Crystal & Symmetry & Case & Functional & Result \\
\hline
TiIrO$_{4}$ & I$\bar{4}$m2 & uniaxial strain ε = +2% along [110] & PBE & lattice constant a 3.877 Å; lattice constant c 9.809 Å; density 6.854 g/cm³; mean distance to the nearest neighbour 1.984 Å; shortest distance from Ir to its first shell of neighbours 1.987 Å; longest distance from Ir to its first shell of neighbours 2.048 Å \\
CoCu3 & Pmmm & +2% biaxial strain in the (001) plane & PBEsol & lattice constant a 2.503 Å; lattice constant b 3.671 Å; lattice constant c 4.960 Å; density 9.091 g/cm³; mean distance to the nearest neighbour 2.464 Å; shortest distance from Cu to its first shell of neighbours 2.449 Å \\